DFT results

Within r2SCAN meta-GGA, Ga₂AgTi (P4/mmm) (lattice parameters set to ZrAgGa₂ values) is found to have a N(E) within ~0.2 eV of EF of 0.465 states/eV per atom and a ⟨vF⟩ of 4.818 10⁵ m/s. WTi₄C₄ (I4/m) was studied in SCAN, where its N(E) within ~0.2 eV of EF equals 0.402 states/eV per atom. La₂CaTe₃ (P-3m1) ([0001], [1-100] shear strain component = +1.8%) was studied in WC, where its N(E) within ~0.2 eV of EF equals 0.505 states/eV per atom. Nb₄TiTaSi₄ (P4/m) (under biaxial strain of +1% in the (001) plane, other dimensions fixed) was studied in r2SCAN meta-GGA, where its N(E) within ~0.2 eV of EF equals 0.516 states/eV per atom, its energy difference ΔE with respect to the unstrained lattice equals 4.795 meV atom⁻¹ and its average in-plane stress (σxx + σyy)/2 (tensile > 0) equals 4.711 GPa. PbZn₂YMg (I-4m2) was studied in r2SCAN meta-GGA, where its N(E) within ~0.2 eV of EF equals 0.225 states/eV per atom. Within HSE12, VPd (Pmma) (+0.75% uniaxial strain along [100]) is found to have a N(E) within ~0.2 eV of EF of 0.860 states/eV per atom, a ⟨vF⟩ of 4.126 10⁵ m/s, an energy difference ΔE with respect to the unstrained lattice of 0.476 meV atom⁻¹ and a tension-positive uniaxial stress of 1.465 GPa. Ni₆CuNb (Cmmm) (-3% equibiaxial strain in (001)) was studied in MN15-L, where its N(E) within ~0.2 eV of EF equals 0.886 states/eV per atom. Ga₂LaGe₂ (P-3m1) was studied in optB88-vdW, where its N(E) within ~0.2 eV of EF equals 0.373 states/eV per atom. Ir₂SrSi₂ (I4/mmm) was studied in GGA-PBEsol, where its N(E) within ~0.2 eV of EF equals 0.277 states/eV per atom, its polycrystalline shear modulus in the Voigt-Reuss-Hill approximation equals 93.51 GPa, its modulus of elasticity (Hill average) equals 224.8 GPa, its single-crystal elastic constant C11 equals 286.4 GPa, its single-crystal elastic constant C12 equals 109.0 GPa and its single-crystal elastic constant C13 equals 63.48 GPa. Within optB86b-vdW, Au (Fm-3m) (+1.5% uniaxial strain along [111], other dimensions held) is found to have a N(E) within ~0.2 eV of EF of 0.291 states/eV per atom, a ⟨vF⟩ of 13.30 10⁵ m/s, a direction-averaged ωp of 8.817 eV, an ab-plane unscreened plasma frequency of 8.839 eV, a Drude plasma energy ħω_p along the c axis of 8.773 eV and a ρ0λ averaged over transport directions of 8.553 10⁻¹⁶ Ω m². As measured, unstrained Au (Fm-3m) has a plasma energy of 9 eV (approximate, Drude plasma energy), a plasma energy of 9.02 eV (Drude fit to measurements, epsilon infinity taken as 1) and a plasma energy of 9.1 eV (Drude model parameter). half-Heusler NiVSb (at 2.5 gigapascals) was studied in MS-PBEl, where its N(E) within ~0.2 eV of EF equals 0.728 states/eV per atom, its ⟨vF⟩ equals 1.626 10⁵ m/s, its spin polarization P close to the Fermi level equals 96.55 % and its largest on-site spin moment equals 1.951 μ_B. Within r2SCAN meta-GGA, Pt₃Hf₂Sc (P4/mmm) is found to have a N(E) within ~0.2 eV of EF of 0.719 states/eV per atom, a direction-averaged ωp of 5.784 eV, an ab-plane unscreened plasma frequency of 6.317 eV, a ρ0λ averaged over transport directions of 8.761 10⁻¹⁶ Ω m², a ρ0λ within the basal plane of 7.556 10⁻¹⁶ Ω m² and a ρλ along the c-axis of 12.87 10⁻¹⁶ Ω m². VZr₂HfN₄ (I4/mmm) (lattice parameters set to HfZr₂NbN₄ values) was studied in HSE06 hybrid DFT, where its N(E) within ~0.2 eV of EF equals 0.253 states/eV per atom, its spin polarization P close to the Fermi level equals 13.85 % and its largest on-site spin moment equals 2.125 μ_B. Within TPSS, TaScP (P4/nmm) is found to have a N(E) within ~0.2 eV of EF of 0.521 states/eV per atom. FeNbV₂ (Fm-3m) was studied in HSE06 hybrid DFT, where its N(E) within ~0.2 eV of EF equals 0.648 states/eV per atom, its ⟨vF⟩ equals 4.446 10⁵ m/s, its polycrystalline shear modulus in the Voigt-Reuss-Hill approximation equals 60.37 GPa, its modulus of elasticity (Hill average) equals 165.7 GPa, its single-crystal elastic constant C11 equals 389.9 GPa and its single-crystal elastic constant C12 equals 128.5 GPa. Ge₃Sn₅ (P-43m) was studied in MN15-L, where its N(E) within ~0.2 eV of EF equals 0.021 states/eV per atom. ZnMoN2 (P63mc) was studied in optB86b-vdW, where its N(E) within ~0.2 eV of EF equals 0.032 states/eV per atom. RuNa₂Br₆ (R-3) was studied in optB88-vdW, where its N(E) within ~0.2 eV of EF equals 0.604 states/eV per atom, its spin polarization P close to the Fermi level equals -98.92 % and its largest on-site spin moment equals 1.343 μ_B. BaGa4 (I4/mmm) was studied in GGA-PBEsol, where its N(E) within ~0.2 eV of EF equals 0.269 states/eV per atom, its direction-averaged ωp equals 4.823 eV, its ab-plane unscreened plasma frequency equals 5.249 eV, its Drude plasma energy ħω_p along the c axis equals 3.832 eV, its ρ0λ averaged over transport directions equals 18.15 10⁻¹⁶ Ω m² and its ρ0λ within the basal plane equals 15.53 10⁻¹⁶ Ω m². Within GGA-PBEsol, AlGa₃NAs₃ (Cm) is found to have a N(E) within ~0.2 eV of EF of 0.065 states/eV per atom. NbHf₃C₄ (Cmmm) was studied in HSE06 hybrid DFT, where its N(E) within ~0.2 eV of EF equals 0.157 states/eV per atom, its polycrystalline shear modulus in the Voigt-Reuss-Hill approximation equals 216.4 GPa, its modulus of elasticity (Hill average) equals 512.1 GPa, its Poisson's ratio from the Hill-averaged bulk and shear moduli equals 0.183, its polycrystalline longitudinal sound velocity equals 6.926 km s⁻¹ and its transverse wave speed cT in a polycrystalline solid equals 4.313 km s⁻¹. Nb₂CSi (Pmm2) was studied in WC, where its N(E) within ~0.2 eV of EF equals 0.734 states/eV per atom and its ⟨vF⟩ equals 2.512 10⁵ m/s. Within optB88-vdW, Cu₂SiSe₃ (Imm2) is found to have a N(E) within ~0.2 eV of EF of 0.125 states/eV per atom. chromium diboride (CrB₂) (R-3m) (lattice parameters set to MoB₂ values) was studied in r2SCAN meta-GGA, where its N(E) within ~0.2 eV of EF equals 0.497 states/eV per atom.